Simulation summary

Within HSE06@PBE, ordered Hf0.25Zr0.75O2 (C2/c) is found to have a calculated VBM–CBM gap of 6.15 eV.

Within PBEsol, beta-antimony tetroxide (+1.6% uniaxial strain along [001]) is found to have a harmonic average of the effective mass of holes over crystal directions of 1.381 mₑ, an elastic strain energy of 1.131 meV atom⁻¹ and a uniaxial normal stress (compression negative) of 1.981 GPa.

FeBi2SnO6 (Cm) was studied in PBE (remark: not the ground state), where its heat of formation equals -1.17 eV per atom.

Within PBE, TmMnB4 (Pbam) is found to have a volume of 9.3 Å3/atom.

Within PBEsol, MgY2Ge2 (P4/mbm) (+1.5% biaxial strain in the (100) plane) is found to have a volume of 22.2 Å3/atom.

InGaPAs (R3m) (on the lattice of InAlPAs) was studied in PBE (remark: without LO-TO splitting), where its maximum zone-center phonon frequency (no LO-TO splitting) equals 307 cm⁻¹.

SnGe4Si7 (Cm) was studied in SevenNet-0 (machine-learned potential), where its VRH shear modulus G equals 31.36 GPa, its Hill Young's modulus E_H equals 81.71 GPa, its VRH Poisson's ratio equals 0.303, its Vickers hardness (empirical model) equals 4.736 GPa, its longitudinal sound velocity v_l (polycrystalline) equals 5.460 km/s and its transverse acoustic velocity v_T in polycrystalline form equals 2.905 km/s.

Within PBEsol, Ag5FCl4 (I4/mmm) (+2% biaxial strain in the (100) plane) is found to have a c of 5.304 angstrom, a density of 5.634 g/cm³, a ⟨d_NN⟩ of 2.498 angstrom, a min. F–1NN distance of 2.389 angstrom, a first-shell F bond distance (max.) of 2.652 angstrom and an out-of-plane strain normal to (100) of -2.966 %.

Ba2PbRuO6 (C2/m) was studied in revTPSS, where its DOS near E_F (about ±0.2 eV) equals 0.216 states/eV per atom, its spin polarization near the Fermi level equals -13.87 % and its largest on-site spin moment equals 1.327 Bohr magnetons.

Within PBEsol, GeSi5 (I-4m2) (-1.5% biaxial strain in the (110) plane) is found to have an a-axis lattice constant of 3.870 angstrom, a c of 16.17 angstrom, a density of 2.923 g/cm³, a ⟨d_NN⟩ of 2.351 angstrom, a min. Ge–1NN distance of 2.381 angstrom and a first-shell Ge bond distance (max.) of 2.381 angstrom.

Within CHGNet 0.3.0 (machine-learned potential), NbSi6C7 (R3m) (-1% biaxial strain in the (0001) plane) is found to have an elastic strain energy of 1.982 meV atom⁻¹ and an average in-plane normal stress (+ tensile, − compressive) of -2.830 GPa.

YVSe2Te2 (P-6m2) was studied in PBE+D3(BJ) (remark: not the ground state), where its magnetization M equals 0.28 Bohr magnetons per atom.

Within PBE+U, Na3AgMnO3 (Cc) is found to have a heat of formation of -1.37 eV per atom.

Within PBEsol, ordered ZnS0.5Te0.5 (P-4m2) is found to have a bulk modulus B of 62 GPa.

Within revPBE, NbZr2Al3N6 (P3m1) (remark: doubtful: it includes the strain energy of another functional's geometry) is found to have a heat of formation of -1.25 eV per atom.

ordered Sn0.25Si0.75C (P-43m) (-1.6% uniaxial strain along [111]) was studied in LDA, where its harmonic average of the effective mass of holes over crystal directions equals 0.641 mₑ, its elastic strain energy equals 4.090 meV atom⁻¹ and its uniaxial normal stress (compression negative) equals -7.302 GPa.

Within PBEsol, La4AgAlSn2 (C2/m) is found to have a density of 7.133 g/cm³, a ⟨d_NN⟩ of 3.030 angstrom, an a-axis lattice constant of 7.920 angstrom, a lattice constant b of 9.479 angstrom, a c of 5.755 angstrom and a conventional unit-cell parameter β of 90.50 °.

Si2GeN4 (P21/m) (+1.2% shear strain between [100] and [010]) was studied in WC, where its calculated minimum direct band gap equals 3.640 eV.

KFeSe2 (C2/c) (+0.75% biaxial strain in the (001) plane) was studied in PBEsol (remark: doubtful: the gap is so narrow that the bands may be inverted), where its harmonic average of the effective mass of holes over crystal directions equals 0.968 mₑ.

Li2AgAlN2 (Pmn21) (at 3 GPa) was studied in PBE, where its volume equals 10.4 Å3/atom.

Within r2SCAN, K6ZnSe4 (P63mc) is found to have a heat of formation of -1.28 eV per atom.

CoZrO3 (R3c) was studied in SevenNet-0 (machine-learned potential), where its VRH shear modulus G equals 50.00 GPa, its Hill Young's modulus E_H equals 134.6 GPa, its elastic stiffness c11 equals 219.2 GPa, its elastic stiffness c12 equals 124.2 GPa, its elastic stiffness c13 equals 111.3 GPa and its elastic stiffness c33 equals 186.2 GPa.

Within LDA, half-Heusler TaFeSb (F-43m) (-1% biaxial strain in the (001) plane) (remark: doubtful) is found to have a CBM effective mass of 0.31 mₑ.

Within PBE+U, cubic CaVO3 (Pm-3m) (at 6 GPa) (remark: doubtful) is found to have a magnetization M of 0.20 Bohr magnetons per atom.

Within PBE, V2FeNiS2 (Pm) is found to have a DOS near E_F (about ±0.2 eV) of 0.853 states/eV per atom and a spin polarization near the Fermi level of -3.69 %.

HfZrO4 (Pc) (at 4 GPa) was studied in PBE, where its volume equals 11.6 Å3/atom.

ordered Sn0.5Si0.5O2 (P21/c) was studied in r2SCAN, where its harmonic average of the effective mass of holes over crystal directions equals 1.443 mₑ.

Within PBEsol, BaAl2TiO6 (P4/mmm) (on the lattice of BaAl2HfO6) is found to have a ⟨d_NN⟩ of 1.989 angstrom and a mean distance between the titanium site and the 12 closest atoms of 2.501 angstrom.

Within PBE, PdNiSi2 (P21/m) (remark: doubtful: the k-mesh, or the interpolation on it, may be too coarse) is found to have a DOS near E_F (about ±0.2 eV) of 0.326 states/eV per atom.

LuPtBi (P42/mmc) was studied in LDA (VWN), where its DOS near E_F (about ±0.2 eV) equals 0.463 states/eV per atom.

Li2SnWO6 (P4/m) was studied in AM05, where its CBM effective mass equals 0.40 mₑ.

Within PET-OMat-S (machine-learned potential), Ti3Ru2Al3 (Pmm2) (-1.6% uniaxial strain along [100]) is found to have a volume of 15.0 Å3/atom.